| crystal | space group | theory | film's extinction coefficient k at 248 nm | film's refractive index n at 248 nm |
|---|---|---|---|---|
| C4S2Ta5 | R-3m | r2SCAN+D4, with independent particles | 1.94 | 2.69 |